Computed values

Task: estimate the optB86b-vdW result for YNiAl₂ (#63).
Answer: enthalpy of formation -0.67 eV atom⁻¹

Q: What does r2SCAN+D3 give for CrP₄ (#15)?
A: The calculated minimum direct band gap is 0.32 eV.

Task: estimate the PBE+D3 result for chalcopyrite CdGeP₂.
Answer: enthalpy of formation -0.09 eV atom⁻¹
As measured, it has a formation enthalpy of -97.2 kJ/mol.

Q: What does r2SCAN-L give for CaI2 (P-3m1)?
A: The enthalpy of formation is -1.78 eV atom⁻¹.
Measurements on it find a formation enthalpy of -535.9 kJ/mol (298 K).